First-principles data

At the r²SCAN level, potassium at an interstitial site in B-Ta2O5 shows a Bader charge of the K atom in charge state +1 of 0.77 e and a Bader charge of the K atom in charge state 0 of 0.76 e.

According to ωB97M-V//ωB97X-D3(BJ), the process e⁻ + B(CF3)2 → B(CF3)⁻ + CF3 (DEA, gas phase) (remark: not checked against measurements) has a 0 K thermochemical threshold energy of 2.23 eV.

At the r2SCAN+rVV10 with PBEsol's Born charges and ε∞ level, rutile-type TiO2 with 3 Sn substituted for Ti per 8 formula units (one quasi-random cell, stress-free, space group Imm2, the ideal rutile cell's axes a ≤ b, single domain at 0 K and fixed strain) (remark: this method missed its lab check; functionals give different space groups; the cell is polar, so this may be a frozen ferroelectric's response; undoped rutile TiO2 comes out much too soft) shows a b-axis large-signal dielectric constant κ for a ±1 MV/cm field swing of 53.9, a field-induced polarization at 1 MV/cm along the b axis, for the stiffer field polarity of 4.35 μC/cm², an energy stored per unit volume in a 1 MV/cm field along the stiffer of the ±b directions of 2.14 J/cm³, a ΔPb from 0 to 1 MV/cm (E ∥ b, softer sense) of 5.02 μC/cm² and an ESD at 1 MV/cm along b (softer bias polarity) of 2.60 J/cm³.

At the HSE level, the sulfur–vacancy pair (S_{Si}–V_{Si}) in Si (charge +1, spin 1/2, about Cs symmetry, nucleus: Si with 4 Si at 2.34 to 2.38 Å, 5.91 Å from the atom with the most spin, mean of 2 alike) (remark: the isotropic part lacks core polarization) shows an eigenvalue of A(²⁹Si) closest to zero of -15.8 MHz, a ²⁹Si principal hyperfine coupling constant (intermediate in magnitude) of -16.0 MHz and a largest-magnitude principal component of A(²⁹Si) of -26.0 MHz.

According to ωB97M-V//ωB97X-D3(BJ), the gas-phase dissociative ionization e⁻ + TeHEt → TeH⁺ + C2H5 + 2 e⁻ (remark: not checked against measurements) has a 0 K thermochemical threshold energy of 11.16 eV.

According to LAK on r2SCAN geometries, an In atom (bonded to 5 O; 3.30 Å from the defect) at interstitial H (charge -1; as H on metal; nearest metals Ga at 1.5 Å and In at 3.3 Å) in a-InGaZnO4 at a low density of 4.75 g/cm³ (remark: such values missed their lab check, which had only other elements; a learned potential made the glass; usually not the lowest form at this charge) has a QCC C_Q for In-115 of -182 MHz.

According to LDA, a (001) superlattice of rutile TiO2 and GeO2 (7 and 1 cation planes in turn, stress-free, space group C2/m, the ideal rutile cell's axes a ≤ b) (remark: not checked against measurements) has a lattice parameter along the a axis of 4.532 Å, a lattice parameter b of 4.532 Å, a unit-cell dimension c of 2.915 Å, a V/Z of 29.94 Å^3 and a maximum deviation from 90° of the angles between lattice vectors of 0.1 degrees.

According to ωB97M-V//ωB97X-D3(BJ), the reaction GaCl(NH2)(g) → GaCl(g) + NH2(g) (remark: not checked against measurements) has an energy required to break the bond at T = 0 K of 1.29 eV.

According to rev-vdW-DF2, atomic I adsorbed on Si-terminated PtSi(011) (axes b < a < c) precovered with 3.8 CH2CHCH2 per nm² (1.58 nm² cell) has a net QTAIM charge on the adsorbate of -0.44 e, a change in surface work function after adsorption of 0.26 eV and a highest unscaled harmonic adsorbate frequency ω_max of 123 cm^-1.

At the LAK on r2SCAN geometries level, an O atom (bonded to 2 In and 1 Zn; 2.47 Å from the defect) at an O vacancy (charge +2; the missing O was bonded to 2 In and 2 Zn; nearest metals In at 2.2 Å, Zn at 2.2 Å, Zn at 2.2 Å, In at 2.3 Å and Zn at 3.6 Å) in amorphous In-Ga-Zn oxide (In:Ga:Zn = 5:1:6) (remark: such values missed their lab check; a learned potential made the glass; includes a lasting rearrangement of the glass) shows a ¹⁷O quadrupole coupling C_Q (eQV_zz/h) of 5.87 MHz.

At the LAK + Boltzmann transport with a constant relaxation time level, L21 YPd2In (r2SCAN structure) (remark: the same calculation in r2SCAN missed its lab check on Hall coefficients for a constant mean free path; the lattice has imaginary phonons at 295 K in one or more functionals; the mean Hall coefficient's sign depends on the scattering that is assumed) shows an ordinary Hall coefficient R0 in the weak-field limit at 295 K (negative for electron-like carriers) of 0.041 ×10⁻¹⁰ m³/C.

According to B2GP-PLYP-D3(BJ)//ωB97X-D3(BJ), the removal of one bromine atom from an isolated CBrI2 molecule to leave CI2 (remark: not checked against measurements) has an energy required to break the bond at T = 0 K of 2.51 eV.